{"formula": "Hf₂HgN₂", "sg": "P4mm", "xc": "GGA-PBEsol", "electronic density of states near the Fermi level (within about 0.2 eV) [states/eV per atom]": 0.331}